Computed values

VWTaC3 (P3m1), Ti substituting for V, 1 in 4 / PET-OMat-S (machine-learned potential) / substitution energy: -1.2 eV
MgPt7Sb2P2 (C2/m), Bi substituting for Sb, 1 in 8 / r2SCAN (remark: doubtful) / density of states within about 0.4 eV of the Fermi level: 0.371 states/eV per atom
GaAl3N2As2 (Pm) / r2SCAN / lattice constant a: 5.752 Å / lattice constant b: 3.564 Å / lattice constant c: 6.165 Å
Ag5Pt, (10-10)-cut slab, ~13 Å slab cut parallel to {11-20} of the hexagonal parent structure, with Au occupying the outermost Ag sites / PBEsol / work function: 5.1 eV
InTi3N(010) (C2/m, monoclinic), 8.3 Å slab / HSE06 (remark: doubtful: it includes the strain energy of another functional's geometry) / surface energy: 1.8 J/m2
D88 Zr5Si3, substitutional Fe impurity at the Zr site (8-fold site), 1 out of 20 / MACE-MPA-0 (machine-learned potential) / substitution energy: 1.2 eV
geikielite (TiMgO3) (R-3, rhombohedral), substitutional Ru impurity at the Ti site, 1 out of 14 / r2SCAN / lattice constant a: 5.059 Å / lattice constant c: 13.88 Å / mean distance from the doped site to its 6 nearest neighbours: 2.005 Å / change in volume per atom: 0.221 %
dittmarite-type KH2CoPO5, substitutional As impurity at the P site, 1 out of 4 / HSE06 / theoretical widest gap near the Fermi level: 4.549 eV / theoretical gap between filled and empty levels: 4.549 eV / net spin moment of the cell: 12 μB / largest spin moment on one atom: 2.716 μB